Calculated properties

Task: estimate the PBEsol result for Na8Tl2Cl3F5Br2 in Pm.
Answer: direction-averaged hole mass m_h (harmonic mean) 0.862 m_e

Q: What does HSE06@PBE give for a (11-20) film of GaAlAs2 (about 8 Å thick ({110} on the underlying cubic axes))?
A: The VBM depth below vacuum is 5.54 eV.

Task: estimate the PW91 result for In replacing Sn (InSn) in SnS2 in I41/amd (1/8 substitution) (remark: doubtful: it includes the strain energy of another functional's geometry).
Answer: substitution energy 0.62 eV

Task: estimate the PBE result for a (100) film of Ni2GeSi (about 9 Å thick, with Ti for the outermost Ge).
Answer: E_vac − E_F 3.80 eV

Task: estimate the PBE result for Li2TaNbO6 in Amm2 (remark: doubtful).
Answer: average electron effective mass 2.75 m_e

Task: estimate the PBEsol result for a neutral Ge vacancy in Ge3Si3N8 in P-6 (28-atom cell, from the pure elements).
Answer: energy of formation 9.47 eV

Task: estimate the PBE+D3(BJ) result for SnPtSSe3 in P3m1 (remark: doubtful: it relaxed to a cell whose proportions differ from the given one's by over 8%).
Answer: N(E) within ~0.4 eV of E_F 0.191 states/eV per atom

Q: What does MACE-MPA-0 (machine-learned potential) give for a (0 0 1)-oriented TaGaAs surface in C2 (18.0 Å slab)?
A: The surface energy is 1.22 J/m^2.

Q: What does PBE give for a (11-20)-oriented LiCuClBr surface in P3m1 (7.8 Å slab) (remark: doubtful: it includes the strain energy of another functional's geometry)?
A: The surface energy is 0.04 J/m^2.

Q: What does SevenNet-l3i5 (machine-learned potential) give for MgZn2CdO4 in Pm?
A: The average volume per atom is 13.5 A^3/atom.

Q: What does PBE give for Li2PdIn in F-43m?
A: The length of lattice vector a is 6.408 Å.

Q: What does MS2 give for a (1 0 0)-oriented InBi surface in P4/nmm (14.9 Å slab)?
A: The E_vac − E_F is 4.13 eV.

Task: estimate the PBE result for PbCdF4 in R-3m.
Answer: bulk modulus B_0 79 GPa

Q: What does r2SCAN give for a (0 1 0)-oriented Cd3Se2S surface in Cmc21 (3.7 Å slab)?
A: The surface energy is 0.30 J/m^2.

Task: estimate the LAK result for Y3InP4 in Pm-3m.
Answer: N(E) within ~0.4 eV of E_F 0.143 states/eV per atom

Q: What does LDA give for the (11-20) surface of NiAgIn in P3m1 (6.6 Å film) (remark: doubtful: it includes the strain energy of another functional's geometry)?
A: The surface energy is 1.36 J/m^2.